Simulation summary

At the AM05 level, orthorhombic W<sub>2</sub>Al<sub>2</sub>S<sub>5</sub>O<sub>3</sub> in Imm2 (remark: doubtful: the cell and its end members may not have kept one structure) shows an excess enthalpy over a mechanical mixture of Cmmm WAlO<sub>4</sub> and Cmmm WAlS<sub>4</sub> of 67.95 meV per atom.